First-principles data

Task: estimate the PBE result for a Ni-on-Rh substitution (Ni_Rh) in B2 rhodium aluminide [Pm-3m] (1 in 16).
Answer: mean density of states in a window of roughly ±0.4 eV centred on E_F 0.357 states/eV per atom

Q: What does PBE give for a neutral vacancy on the Ce sublattice (V_Ce) in CeNiAs [P6₃/mmc] (24-atom cell) (remark: doubtful)?
A: The mean density of states in a window of roughly ±0.4 eV centred on E_F is 1.461 states/eV per atom and the degree of spin polarisation around E_F is 48.75 %.

Q: What does PBE give for PtAsCu₆ [Fm-3m]?
A: The mean density of states in a window of roughly ±0.4 eV centred on E_F is 0.341 states/eV per atom.

Q: What does PBEsol give for a neutral vacancy on the Y sublattice (V_Y) in AlB2-type yttrium diboride [P6/mmm] (24-atom cell)?
A: The mean density of states in a window of roughly ±0.4 eV centred on E_F is 0.323 states/eV per atom.

Q: What does r2SCAN give for ThSi [Pnma]?
A: The mean density of states in a window of roughly ±0.4 eV centred on E_F is 0.658 states/eV per atom.

Q: What does PBEsol give for a neutral Co-on-vanadium antisite defect (Co_V) in half-Heusler VCoSb (24-atom cell) (remark: doubtful)?
A: The mean density of states in a window of roughly ±0.4 eV centred on E_F is 0.998 states/eV per atom, the degree of spin polarisation around E_F is 62.99 %, the net spin magnetic moment per cell is 1.994 μ_B and the maximum local spin moment is 1.355 μ_B.

Q: What does WC give for a Mg-on-Li substitution (Mg_Li) in lithium aluminide [R-3m] (under +2% of biaxial strain in the (111) plane, 25% Mg)?
A: The mean density of states in a window of roughly ±0.4 eV centred on E_F is 0.320 states/eV per atom.

Q: What does PBEsol give for a neutral vacancy on the Te sublattice (V_Te) (next to 2 Ag, 3 Ta and 7 Te) in LiAgTa₂Te₆ [C2/m] (30-atom cell)?
A: The mean density of states in a window of roughly ±0.4 eV centred on E_F is 0.325 states/eV per atom.

Q: What does PBEsol give for a neutral Cu vacancy (site 2 of 4) in IrCu7 [P4/mmm] (32-atom cell)?
A: The mean density of states in a window of roughly ±0.4 eV centred on E_F is 0.557 states/eV per atom.

Task: estimate the optB88-vdW result for an Ag-on-Ru substitution (Ag_Ru) in ruthenium diboride [Pmmn] (1 in 16).
Answer: mean density of states in a window of roughly ±0.4 eV centred on E_F 0.279 states/eV per atom

Q: What does rev-vdW-DF2 give for a Ta-on-Ti substitution (Ta_Ti) in TiPtSe₄ [P-3m1] (1 in 4)?
A: The mean density of states in a window of roughly ±0.4 eV centred on E_F is 0.349 states/eV per atom.

Q: What does r2SCAN give for a neutral vacancy on the Al sublattice (V_Al) (site 4 of 4) in NiCu₂Al₃ [P2/m] (24-atom cell)?
A: The mean density of states in a window of roughly ±0.4 eV centred on E_F is 0.256 states/eV per atom.

Q: What does r2SCAN give for spinel Ni₃O₄?
A: The mean density of states in a window of roughly ±0.4 eV centred on E_F is 0.601 states/eV per atom.

Q: What does PBE give for Ge substituting for Si (site 1 of 2) in TiPtSi2 [Pmn21] (25% Ge)?
A: The mean density of states in a window of roughly ±0.4 eV centred on E_F is 0.440 states/eV per atom.

Task: estimate the PBE+D3 result for CdZnO₂ [P4/mmm].
Answer: mean density of states in a window of roughly ±0.4 eV centred on E_F 0.043 states/eV per atom

Q: What does PBE+D3(BJ) give for HfSnSe₃Te [P3m1]?
A: The mean density of states in a window of roughly ±0.4 eV centred on E_F is 0.154 states/eV per atom, the Hill shear modulus is 20.99 GPa, the isotropic Young's modulus in the Voigt–Reuss–Hill (VRH) scheme is 52.26 GPa, the elastic constant C11 is 97.72 GPa, the elastic constant C12 is 24.63 GPa and the elastic constant C13 is 13.40 GPa.